We ran HSE06 on RhGaO3 [P63/mmc] (temperature: 300) and found that its highest principal lattice thermal conductivity at room temperature from the Peierls–Boltzmann equation with the HSE06 hybrid functional is 83.75 W/(m K), its HSE06-BTE average κ_lat at room temperature with no isotope scattering is 68.18 W/(m K), its relative contribution of four-phonon processes to the scattering of heat-carrying modes at room temperature, from the Boltzmann transport equation with HSE06 is 5.7 %, its phonon mean-free-path at a normalised accumulated thermal conductivity of 0.5 at room temperature (Peierls–Boltzmann equation, HSE06) is 102.8 nm, its κ_lat (a axis, 300 K, HSE06 BTE) is 83.75 W/(m K) and its b-axis lattice thermal conductivity at room temperature (HSE06, phonon BTE) is 83.75 W/(m K).
When Ir3HoO6 [C2/m] (temperature: 300) is calculated with HSE06, the highest principal lattice thermal conductivity at room temperature from the Peierls–Boltzmann equation with the HSE06 hybrid functional is 35.93 W/(m K), the HSE06-BTE average κ_lat at room temperature with no isotope scattering is 23.31 W/(m K), the relative contribution of four-phonon processes to the scattering of heat-carrying modes at room temperature, from the Boltzmann transport equation with HSE06 is 5.5 %, the phonon mean-free-path at a normalised accumulated thermal conductivity of 0.5 at room temperature (Peierls–Boltzmann equation, HSE06) is 41.5 nm, the κ_lat (a axis, 300 K, HSE06 BTE) is 35.93 W/(m K) and the b-axis lattice thermal conductivity at room temperature (HSE06, phonon BTE) is 26.97 W/(m K).
When yttrium borate [R-3c] (temperature: 300) is calculated with HSE06, the highest principal lattice thermal conductivity at room temperature from the Peierls–Boltzmann equation with the HSE06 hybrid functional is 8.13 W/(m K), the HSE06-BTE average κ_lat at room temperature with no isotope scattering is 8.11 W/(m K), the relative contribution of four-phonon processes to the scattering of heat-carrying modes at room temperature, from the Boltzmann transport equation with HSE06 is 7.0 %, the phonon mean-free-path at a normalised accumulated thermal conductivity of 0.5 at room temperature (Peierls–Boltzmann equation, HSE06) is 22.0 nm, the κ_lat (a axis, 300 K, HSE06 BTE) is 8.13 W/(m K) and the b-axis lattice thermal conductivity at room temperature (HSE06, phonon BTE) is 8.13 W/(m K).
We ran HSE06 on InVO4 [P21/m] (temperature: 300) and found that its highest principal lattice thermal conductivity at room temperature from the Peierls–Boltzmann equation with the HSE06 hybrid functional is 9.25 W/(m K), its HSE06-BTE average κ_lat at room temperature with no isotope scattering is 6.10 W/(m K), its relative contribution of four-phonon processes to the scattering of heat-carrying modes at room temperature, from the Boltzmann transport equation with HSE06 is 7.6 %, its phonon mean-free-path at a normalised accumulated thermal conductivity of 0.5 at room temperature (Peierls–Boltzmann equation, HSE06) is 19.1 nm, its κ_lat (a axis, 300 K, HSE06 BTE) is 5.07 W/(m K) and its b-axis lattice thermal conductivity at room temperature (HSE06, phonon BTE) is 9.25 W/(m K).
When Zn3Li2Ge3O4N4 [P-4] (temperature: 300) is calculated with HSE06, the highest principal lattice thermal conductivity at room temperature from the Peierls–Boltzmann equation with the HSE06 hybrid functional is 27.73 W/(m K), the HSE06-BTE average κ_lat at room temperature with no isotope scattering is 22.77 W/(m K), the relative contribution of four-phonon processes to the scattering of heat-carrying modes at room temperature, from the Boltzmann transport equation with HSE06 is 3.4 %, the phonon mean-free-path at a normalised accumulated thermal conductivity of 0.5 at room temperature (Peierls–Boltzmann equation, HSE06) is 109.6 nm, the κ_lat (a axis, 300 K, HSE06 BTE) is 27.73 W/(m K) and the b-axis lattice thermal conductivity at room temperature (HSE06, phonon BTE) is 27.73 W/(m K).
When calcium orthovanadate [C2/c] (temperature: 300) is calculated with HSE06, the highest principal lattice thermal conductivity at room temperature from the Peierls–Boltzmann equation with the HSE06 hybrid functional is 1.94 W/(m K), the HSE06-BTE average κ_lat at room temperature with no isotope scattering is 1.76 W/(m K), the relative contribution of four-phonon processes to the scattering of heat-carrying modes at room temperature, from the Boltzmann transport equation with HSE06 is 14.4 %, the phonon mean-free-path at a normalised accumulated thermal conductivity of 0.5 at room temperature (Peierls–Boltzmann equation, HSE06) is 3.4 nm, the κ_lat (a axis, 300 K, HSE06 BTE) is 1.66 W/(m K) and the b-axis lattice thermal conductivity at room temperature (HSE06, phonon BTE) is 1.68 W/(m K). When Ca3V2O8 (R3c) is measured, the thermal conductivity is 0.014 W/(cm K) (single crystal).
We ran HSE06 on Sn2GeO6 [P42/mnm] (temperature: 300) and found that its highest principal lattice thermal conductivity at room temperature from the Peierls–Boltzmann equation with the HSE06 hybrid functional is 32.99 W/(m K), its HSE06-BTE average κ_lat at room temperature with no isotope scattering is 30.50 W/(m K), its relative contribution of four-phonon processes to the scattering of heat-carrying modes at room temperature, from the Boltzmann transport equation with HSE06 is 2.9 %, its phonon mean-free-path at a normalised accumulated thermal conductivity of 0.5 at room temperature (Peierls–Boltzmann equation, HSE06) is 82.2 nm, its κ_lat (a axis, 300 K, HSE06 BTE) is 27.22 W/(m K) and its b-axis lattice thermal conductivity at room temperature (HSE06, phonon BTE) is 27.22 W/(m K).
When K5CuO4 [Cc] (temperature: 300) is calculated with HSE06, the highest principal lattice thermal conductivity at room temperature from the Peierls–Boltzmann equation with the HSE06 hybrid functional is 1.25 W/(m K), the HSE06-BTE average κ_lat at room temperature with no isotope scattering is 0.97 W/(m K), the relative contribution of four-phonon processes to the scattering of heat-carrying modes at room temperature, from the Boltzmann transport equation with HSE06 is 13.4 %, the phonon mean-free-path at a normalised accumulated thermal conductivity of 0.5 at room temperature (Peierls–Boltzmann equation, HSE06) is 9.9 nm, the κ_lat (a axis, 300 K, HSE06 BTE) is 1.25 W/(m K) and the b-axis lattice thermal conductivity at room temperature (HSE06, phonon BTE) is 0.80 W/(m K).
When Ga4Hg2GeSiP8 [P2] is calculated with HSE06, the highest principal lattice thermal conductivity at room temperature from the Peierls–Boltzmann equation with the HSE06 hybrid functional is 9.59 W/(m K) and the fraction of bulk lattice thermal conductivity retained at a grain size of 50 nm at room temperature (HSE06) is 35 %.
We ran HSE06 on CdAu2SnS4 [C2/c] (temperature: 300) and found that its highest principal lattice thermal conductivity at room temperature from the Peierls–Boltzmann equation with the HSE06 hybrid functional is 6.57 W/(m K), its HSE06-BTE average κ_lat at room temperature with no isotope scattering is 3.87 W/(m K), its relative contribution of four-phonon processes to the scattering of heat-carrying modes at room temperature, from the Boltzmann transport equation with HSE06 is 13.7 %, its phonon mean-free-path at a normalised accumulated thermal conductivity of 0.5 at room temperature (Peierls–Boltzmann equation, HSE06) is 104.3 nm, its κ_lat (a axis, 300 K, HSE06 BTE) is 5.89 W/(m K) and its b-axis lattice thermal conductivity at room temperature (HSE06, phonon BTE) is 2.55 W/(m K).
We ran HSE06 on AlCuSi2As4 [I-4] (temperature: 300, grain: 1000) and found that its highest principal lattice thermal conductivity at room temperature from the Peierls–Boltzmann equation with the HSE06 hybrid functional is 29.67 W/(m K), its HSE06-BTE average κ_lat at room temperature with no isotope scattering is 29.39 W/(m K), its relative contribution of four-phonon processes to the scattering of heat-carrying modes at room temperature, from the Boltzmann transport equation with HSE06 is 11.2 %, its phonon mean-free-path at a normalised accumulated thermal conductivity of 0.5 at room temperature (Peierls–Boltzmann equation, HSE06) is 393.8 nm, its κ_lat (a axis, 300 K, HSE06 BTE) is 29.67 W/(m K) and its b-axis lattice thermal conductivity at room temperature (HSE06, phonon BTE) is 29.67 W/(m K).
We ran HSE06 on CaSnO3 [Pnma] and found that its highest principal lattice thermal conductivity at room temperature from the Peierls–Boltzmann equation with the HSE06 hybrid functional is 6.93 W/(m K).
We ran HSE06 on aluminum antimonate [Cmmm] (temperature: 300) and found that its highest principal lattice thermal conductivity at room temperature from the Peierls–Boltzmann equation with the HSE06 hybrid functional is 58.40 W/(m K), its HSE06-BTE average κ_lat at room temperature with no isotope scattering is 43.81 W/(m K), its relative contribution of four-phonon processes to the scattering of heat-carrying modes at room temperature, from the Boltzmann transport equation with HSE06 is 2.4 %, its phonon mean-free-path at a normalised accumulated thermal conductivity of 0.5 at room temperature (Peierls–Boltzmann equation, HSE06) is 71.1 nm, its κ_lat (a axis, 300 K, HSE06 BTE) is 26.16 W/(m K) and its b-axis lattice thermal conductivity at room temperature (HSE06, phonon BTE) is 45.50 W/(m K).
We ran HSE06 on CaGe2O5 [Pbam] and found that its highest principal lattice thermal conductivity at room temperature from the Peierls–Boltzmann equation with the HSE06 hybrid functional is 10.90 W/(m K) and its κL enhancement of the isotopically pure crystal over natural abundance at room temperature in HSE06 is 1.8 %.
We ran HSE06 on NiGeO3 [Pnma] (temperature: 300) (remark: without scattering by spins) and found that its highest principal lattice thermal conductivity at room temperature from the Peierls–Boltzmann equation with the HSE06 hybrid functional is 31.53 W/(m K), its HSE06-BTE average κ_lat at room temperature with no isotope scattering is 19.80 W/(m K), its κ_lat (a axis, 300 K, HSE06 BTE) is 17.49 W/(m K), its b-axis lattice thermal conductivity at room temperature (HSE06, phonon BTE) is 31.53 W/(m K) and its lattice part of the thermal conductivity parallel to c at room temperature (Boltzmann transport theory, HSE06 hybrid DFT) is 8.75 W/(m K).
We ran HSE06 on CuRbO [I4/mmm] (temperature: 300) and found that its highest principal lattice thermal conductivity at room temperature from the Peierls–Boltzmann equation with the HSE06 hybrid functional is 1.49 W/(m K), its HSE06-BTE average κ_lat at room temperature with no isotope scattering is 1.47 W/(m K), its relative contribution of four-phonon processes to the scattering of heat-carrying modes at room temperature, from the Boltzmann transport equation with HSE06 is 12.8 %, its phonon mean-free-path at a normalised accumulated thermal conductivity of 0.5 at room temperature (Peierls–Boltzmann equation, HSE06) is 13.3 nm, its κ_lat (a axis, 300 K, HSE06 BTE) is 1.45 W/(m K) and its b-axis lattice thermal conductivity at room temperature (HSE06, phonon BTE) is 1.45 W/(m K).